Simulation summary

MgHgZn3S5 [R3m] by HSE06 -> calculated VBM–CBM gap 2.0 eV
Sn7S5SeTe [R3m, #160] by LDA -> cell volume per atom 24 Å^3/atom
TaVIn [Imma, #74] by rVV10 (remark: doubtful: it includes the strain energy of another functional's geometry) -> heat of formation 0.3 eV per atom
Hf2AlB6 [P6/mmm, #191] by GGA-PBEsol -> heat of formation -0.7 eV per atom
Ce4Mn4Si3Ge [I4mm] by GGA-PBEsol -> heat of formation -0.5 eV per atom
TmBi2O4Br [P4/mmm, #123] by PBEsol+U (remark: doubtful: the run may have ended in a false, metastable or unconverged electronic or spin state) -> magnetization M 0.2 μ_B/atom
Li4Ag3AuS4 [C2/m, #12] by r²SCAN -> heat of formation -0.8 eV per atom
In4Co4BiSb3 [P-43m, #215] by MACE-MPA-0 (machine-learned potential) -> heat of formation 0.0 eV per atom
LaPd2Al [R-3m] by WC -> near-Fermi-level density of states (DOS, window half-width ≈ 0.2 eV) 0.540 states/eV per atom, ⟨v_F⟩ 5.290 10⁵ m/s
LaFe2Ge [R-3m, #166] by r²SCAN -> density 6.844 g/cm³, average nearest-neighbor distance ⟨d_NN⟩ 2.544 Å, mean interatomic distance between germanium and its 6 nearest neighbouring atoms 2.449 Å
NbGaF6 [P312, #149] by GGA-PBEsol -> compression modulus 9 GPa
HgSnSe2 [P4/mmm, #123] by HSE06 -> cell volume per atom 25 Å^3/atom